Computed values

[PBE] monoclinic SnHfO4 (space group C2/m, No. 12): calculated minimum vertical band gap = 2.812 eV
[PBE+D3(BJ)] monoclinic PtHfS4 (space group P2/m, No. 10): average volume per atom = 19.7 Å³/atom
[SCAN] hexagonal SnC (space group P6_3/mmc, No. 194), keeping the TiC lattice: near-Fermi-level density of states (DOS, window half-width ≈ 0.2 eV) = 0.116 states/eV per atom
[r2SCAN+D3(BJ)] trigonal Bi2Ag3SbS6 (space group P-3m1, No. 164), pressurized to 3 GPa: calculated minimum vertical band gap = 1.019 eV